Simulation summary

Formula	Symmetry	Theory	Orbital-resolved DOS at EF for As 4s (eV⁻¹ per As atom)	Orbital-resolved DOS at EF for As 4p (eV⁻¹ per As atom)	Orbital-resolved DOS at EF for P 3p (eV⁻¹ per P atom)
AsP	P21/m	r²SCAN+rVV10	0.009	0.049	0.044